Computed values

According to DFT (r2SCAN), CaIn2SiO6 in Cc (at 8 gigapascals) has a conduction-band effective mass of 0.37 m_0.